Formula & Space group & System & Theory & Density of states within about 0.4 eV of the Fermi level [states/eV per atom] \\
\hline
Zn3Cu2Hf3 & P-62m & - & OFR2 & 0.783 \\
Ti3NbO8 & Immm & neutral Ti vacancy (site 2 of 2), periodic cell with 36 atoms & OFR2 & 0.270 \\